Computed values

crystal	space group	system	functional	remark	result
N_O defect in amorphous InGaZnO₄	-	oxygen position formerly bound to gallium (1.86 Å), zinc (1.97 Å) and indium (2.21 Å)	HSE06	a learned potential made the glass; not checked against measurements, and a related check on crystals missed; one site in one model	(+/−) CTL above the VBM 1.95 eV
monoclinic Ca₂Ir₂Si	C2/c	structure optimized with r2SCAN, axes chosen so that a > c > b	LAK + Boltzmann transport with a constant relaxation time	the same calculation in r2SCAN missed its lab check on Hall coefficients for a constant mean free path; so anisotropic that a polycrystal's value can lie far from the mean	ordinary ⟨RH⟩ (295 K, B → 0, orientation average) 0.738 ×10⁻¹⁰ m³/C
a-Al₂O₃ with an OH site density of 7.2 sites/nm²	-	reaction SiH3Me → SiH2Me* + H* (SiH3Me = methylsilane), lateral cell area: 1.11 nm²	r²SCAN+rVV10	one patch of a glass that a learned potential made; the slab has a lower form	d_Si-O (new bond, product state) 1.73 angstrom; d_H-Al (new bond, product state) 1.60 angstrom
GaMe3 adsorbed on θ-TaN(0001), with a full layer of NH in the places of the next N	-	undissociated, 1.12 molecules/nm²	rev-vdW-DF2	not checked against measurements; an idealized termination	energy of adsorption, negative when adsorption is favorable -0.50 eV
interstitial N at the Σ7 (321)[-111] symmetric tilt grain boundary in CsCl-type NiAl	-	1 solute atom per 0.92 nm²	r2SCAN	not checked against measurements	Rice-Wang strengthening energy per solute atom (positive = strengthening, negative = embrittling), solute in its most stable site on either fracture surface -0.61 eV; solute-induced change in work of separation, with the solute at its most stable site on either fracture surface -0.11 J/m2; E_seg^FS (interstitial in bulk NiAl → lowest-energy site on either fracture surface, negative = bound) -1.76 eV
AbbA CbA structure of the antiparallel (AP) bilayer with PtS₂ above GaS	-	registry given bottom first, anions in caps, strained to a shared lattice constant a	optB86b-vdW	not checked against measurements	potential step (top vacuum minus bottom vacuum) -210.6 mV; frequency of the shearing vibration between rigid layers 19.4 cm^-1; interlayer breathing mode frequency in the rigid-layer approximation 27.4 cm^-1
Cu	Fm-3m	Rh on Cu's site at the top of the slip by 1/6[11-2] on (111)	r2SCAN	-	Bader charge on Rh at the site closest to the fault plane -0.42 e; nearest-neighbour distance of Rh at the site closest to the fault plane 2.511 angstrom; net atomic charge of Rh from Bader analysis, far from the fault -0.42 e; shortest interatomic distance to Rh at a site far from the fault 2.556 angstrom; relaxation volume at a bulk-like site far from the fault plane 3.0 Å^3
wz-AlN with O impurities on 6.25% of anion lattice sites, compensated by vacancies on 2.08% of cation lattice sites	-	(0001) epilayer, biaxial strain ε∥ = 0%, cell contents Al₄₇N₄₅O₃	LDA	the same calculation in r2SCAN+rVV10 missed its lab check	thickness coupling coefficient kt² 8.0 %
H-covered 4H-SiC(000-1)	-	reaction H(g) + H* → H2(g) (abstraction by a radical) at a surface C atom, 0.98 nm² cell	r²SCAN+rVV10	not checked against measurements	adsorption energy before reaction (negative if bound) -0.08 eV; ΔE_rxn from the separated reactants to the separated products -0.27 eV; pre-desorption reaction energy, from separated reactants to adsorbed products -0.33 eV; energy cost of desorbing the gaseous product from the surface 0.06 eV
trigonal divanadium nitride (V₂N)	P3̄1m	vacancy-assisted W migration, on the V sublattice, in a pair with one V vacancy	r2SCAN	-	Bader charge on W at the saddle point 0.42 e; magnetic moment of W at the transition state 0.04 μ_B; relaxation volume at the saddle point -0.5 Å^3; d_min(W-N) at the TS 2.00 angstrom; d_min(W-V) at the TS 2.54 angstrom
gaseous P(iBu)Cl2	-	-	PBE0-D3(BJ)	-	P-C internuclear separation (center-ligand) 1.837 angstrom; P-Cl internuclear separation (center-ligand) 2.061 angstrom; partial charge on the central P from IAO population analysis 0.66 e; Q_Bader of the central P 1.57 e
HfCl₄ on the fluorinated β-Ga₂O₃(010) surface carrying 2.9 terminal and 8.7 bridging F atoms per nm²	-	coverage 0.73 per nm², reacted: split into HfCl3 (on F and Ga) and Cl (on Ga), 1 Hf-Cl bond opened	RPBE-D3//r²SCAN+rVV10	not checked against measurements; the surface is metastable, as it has a lower form; other products may be lower	adsorption energy of the reacted state relative to the gas-phase molecule (negative if exothermic) -1.50 eV
gas-phase dissociative electron attachment e⁻ + InEt → In⁻ + C2H5	-	-	B2GP-PLYP-D3(BJ)//ωB97X-D3(BJ)	not checked against measurements; an atom's spin-orbit lowering may be too small	minimum energy thermochemically required for the reaction at 0 K 1.70 eV
Si–Si bond-breaking reaction in H2O solution between HF and an edge Si(OH)₂-Si unit of the H-saturated Si10 cage representing a silicon (100) facet	-	with 3 extra explicit water molecules and 1 M etchant, via an associative route	ωB97M-V/C-PCM//B3LYP-D4	this method missed its lab check; the vibrations don't confirm a saddle	Gibbs free energy of TS2 (Si–Si bond cleavage) relative to the separated reactants at 25 °C 71.0 kJ mol⁻¹
β-Si3N4(0001) with 6.0 NH2 and 6.0 NH per nm²	-	band of the N-H stretch of weakly hydrogen-bonded NH bonded to two Si (mixed with the antisymmetric N-H stretch of NH2 bonded to Hf and Si; one mode per cell) at the reacting site after the step N-H* + Hf(NMe2)4 → N-Hf(NMe2)3* + HNMe2, 1.5 nm² cell	PBEsol	not checked against measurements; the product may have lower forms	IR intensity per cell with the field normal to the surface 4.8 km/mol
SiHMe3 adsorbed on Ge(100)-(2×1), with one Cl on each dimer atom	-	undissociated, 0.78 molecules/nm²	r²SCAN+rVV10	-	Bader charge on the adsorbate (net, positive for electron loss) 0.00 e; change in vacuum level on adsorption 0.14 eV
2H-WS₂:As (P63/mmc, [As] = 5.7×10²⁰ cm⁻³, 1.56% of S sites)	-	layered crystal in bulk form, neutral dopant superlattice, r2SCAN+rVV10 cell parameters of the undoped host, SOC excluded	HSE06 on r²SCAN+rVV10 geometries	not checked against measurements	scattering potential of the dopant for valence band holes (product of cell volume and r.m.s. matrix element, wave vector change 0.57 Å⁻¹, 0.52 eV from the band edge) 80 eV Å³
unsupported 8-cation-layer Hf₀.₅Zr₀.₅O₂ (110) slab cleaved from the monoclinic P21/c phase	-	cations ordered in alternating Hf and Zr planes, 1 H₂O per surface, in-plane cell area 38 Å²	r²SCAN+rVV10	not checked against measurements; sensitive to the arrangement of H	cation sublattice layer spacing L7–L8 (L1 at the face with the higher vacuum level E_vac) 1.347 angstrom
a single Mo adatom on Mo(110) with Zn in a quarter of its top layer	-	-	r²SCAN+rVV10	the added element's arrangement is assumed	energy change when the adatom swaps with a surface atom -1.244 eV
hydrogen-terminated silicon (110) with one Si-H bond per top-layer atom	-	etch step F2(g) → F (on the site's neighbour H) + F (on the site's own Si), with the surface's Si-H parted, which frees HF (the first reaction of F2 near the Si-Si back bond of (*Si)(*SiH)2SiH), periodic slab with a lateral area of 1.25 nm²	HSE06-D3(BJ)//r²SCAN+rVV10	its k-points omit Γ, so the gap may be too wide	calculated initial thin-slab band gap including surface states 2.51 eV; HOMO level of the slab before the etch step (E_vac = 0) -5.54 eV; vacuum-aligned LUMO level of the starting slab -3.03 eV; calculated post-reaction thin-slab bandgap (products adsorbed, surface states included) 2.51 eV
ScNiSn	Pnma	r2SCAN structure, axes b < a < c	r²SCAN+SOC	-	ρ₀λ product along a (constant mean free path approximation) 17.9 ×10⁻¹⁶ Ω m²; resistivity–mean free path product for transport along b, constant-λ approximation 13.3 ×10⁻¹⁶ Ω m²; product of bulk resistivity and electron mean free path for current along c, with constant mean free path 27.6 ×10⁻¹⁶ Ω m²; resistivity scaling figure of merit ρλ (constant-λ approximation, from orientation-averaged σ) 18.0 ×10⁻¹⁶ Ω m²
tetragonal (P42/nmc) Hf0.5Zr0.5O2 with Y on 6.25% of the cation sites and compensating vacancies on 1.56% of the O sites	-	clamped to the polar phase's (001) plane at 0% biaxial strain, in its own lowest orientation, one quasi-random Hf15Zr15Y2O63 cell	r²SCAN+rVV10	this method missed its lab check; the tetragonal cell is distorted, and is tetragonal only on average	ΔE relative to the polar Pca2_1 film 28.2 meV per formula unit
the gas-phase reaction SnF2Cl2 → SnFCl2 + F	-	-	PBE0-D3(BJ)	-	length of the Sn-F bond to the dissociating ligand before dissociation 1.889 angstrom; cumulative Wiberg-Mayer bond order of the leaving ligand to the remaining fragment 0.62; relaxed force constant of the bond that breaks 421 N/m; Σq_Bader over the atoms of the leaving ligand, reactant state -0.69 e; De (frozen fragment geometries) 447 kJ mol⁻¹
gas-phase dissociative ionization e⁻ + NMe → N⁺ + CH3 + 2 e⁻	-	-	PBE0-D3(BJ)//ωB97X-D3(BJ)	not checked against measurements	minimum energy thermochemically required for the reaction at 0 K 18.02 eV
gas-phase dissociative ionization e⁻ + AlCpH2 → AlH2 + Cp⁺ + 2 e⁻	-	-	r²SCAN-D4//ωB97X-D3(BJ)	not checked against measurements	minimum energy thermochemically required for the reaction at 0 K 11.45 eV
pair of neutral Cl and Sc atoms in vacuum	-	lowest-energy electronic solution found, head-on encounter, energy as ECM	scalar-relativistic CCSD(T)	not checked against measurements	closest-approach distance at 1000 eV 0.4624 angstrom; closest-approach distance at 3000 eV 0.3013 angstrom
molybdenite (molybdenum disulphide)	P6₃/mmc	W in an interstitial position	HSE06	a lower state may be missing; spin-orbit coupling matters here, and is left out; less sure for a partly filled d or f shell; a charge may not be stable; this method missed its lab check	(2+/+) CTL above the VBM 0.78 eV; (2+/+) CTL below the CBM 0.66 eV; (+/0) CTL above the VBM 0.99 eV; (+/0) CTL below the CBM 0.46 eV; (0/−) CTL above the VBM 1.20 eV; (0/−) CTL below the CBM 0.25 eV
gas-phase reaction WO2Cl2 + H2O → WO2Cl(OH) + HCl	-	-	r²SCAN-D4//PBE0-D3(BJ)	not checked against measurements; the barrier from the reactants' complex may be much higher	apparent enthalpy barrier of the single step at 298 K, relative to infinitely separated reactants 30.6 kJ mol⁻¹
bare amorphous HfO2	-	inhibitor layer of aniline (bound by aniline → C6H6N* + H*), 1.19 nm² cell	optB88-vdW//r²SCAN+rVV10	r2SCAN+rVV10 missed its lab check on layers' densities and losses; one patch of a glass that a learned potential made	reaction energy per newly adsorbed molecule as the surface density rises from 0 to 0.8 molecules/nm² -1.86 eV; reaction energy per newly adsorbed molecule as the surface density rises from 0.8 to 1.7 molecules/nm² -2.07 eV; reaction energy per newly adsorbed molecule as the surface density rises from 1.7 to 2.5 molecules/nm² -0.97 eV
pair of neutral N and Rh atoms in vacuum	-	lowest-energy electronic solution found, head-on encounter, energy as ECM	scalar-relativistic PBE0	not checked against measurements	closest-approach distance at 1 eV 1.294 angstrom; closest-approach distance at 3 eV 1.246 angstrom; closest-approach distance at 10 eV 1.140 angstrom; closest-approach distance at 30 eV 0.995 angstrom; closest-approach distance at 100 eV 0.805 angstrom; closest-approach distance at 300 eV 0.628 angstrom
layered hexagonal (held flat) Al0.67Sc0.33N with Ga on 8.33% of the cation sites	-	clamped to the wurtzite phase's (0001) plane at -1% biaxial strain, one quasi-random Al28Sc16Ga4N48 cell	r²SCAN+rVV10	not checked against measurements	total energy difference with respect to the wurtzite-phase film 314.2 meV per formula unit
bcc W bicrystal containing interstitial C at an asymmetric Σ75 boundary, (3 4̄ 0)∥(2 1̄1 10), misoriented by 52.2°	-	MLIP stability rank 70/135 (rank 1 most stable), solute coverage 0.66 atoms/nm²	r2SCAN	-	nearest-neighbor C-W distance (shortest) 2.01 angstrom; Bader-analysis charge state of the carbon solute (negative = electrons gained) -1.71 e; Voronoi volume of the C solute 10.0 Å^3